When orthorhombic ordered Hf0.5Zr0.5GaSn2 (space group Cmme, #67) (superlattice with 2/2 periodicity) is calculated with r2SCAN, the mean distance from Hf to its 12 nearest neighbours is 3.121 Å.